Calculated properties

According to r2SCAN, Au3RhNb12 (Pmmm, No. 47) has a formation enthalpy of -0.18 eV atom⁻¹. At the r2SCAN level, Ca5Pd2Au2 (Cmce) shows a formation enthalpy of -0.70 eV atom⁻¹. At the r2SCAN level, PdSnS (Pca21) shows a formation enthalpy of -0.54 eV atom⁻¹. According to r2SCAN+rVV10, RuCs2Cl4F2 (I4/mmm, No. 139) has a formation enthalpy of -1.95 eV atom⁻¹. According to r2SCAN+U+rVV10, Cs2FeCl5 (P21/c) has a formation enthalpy of -1.70 eV atom⁻¹. According to r2SCAN, AuAg2Zr (I-4m2, No. 119) has a formation enthalpy of -0.22 eV atom⁻¹. At the r2SCAN level, PtPd2Ba4O10 (P21/c, No. 14) shows a formation enthalpy of -1.82 eV atom⁻¹. At the r2SCAN+rVV10 level, YInGeS4 (P21) shows a formation enthalpy of -1.12 eV atom⁻¹. According to r2SCAN, Au12Cu6Ni (R-3, No. 148) has a formation enthalpy of 0.00 eV atom⁻¹. At the r2SCAN+rVV10 level, C10H12N2O6SZn (C2/c, No. 15) shows a formation enthalpy of -0.51 eV atom⁻¹. According to r2SCAN, Al4Mg4La5 (I4/m, No. 87) has a formation enthalpy of -0.27 eV atom⁻¹. At the r2SCAN level, RbLiN2H4S2O6 (P-1) shows a formation enthalpy of -1.24 eV atom⁻¹. According to r2SCAN, Ca2TiPt4Ge3 (P-4m2) has a formation enthalpy of -0.90 eV atom⁻¹. At the r2SCAN level, AuCo2Sc4 (R-3m, No. 166) shows a formation enthalpy of -0.32 eV atom⁻¹. According to r2SCAN, Ni3Nb2Ge (P63/mmc, No. 194) has a formation enthalpy of -0.38 eV atom⁻¹. According to r2SCAN, InPtHf (P-62m, No. 189) has a formation enthalpy of -0.85 eV atom⁻¹.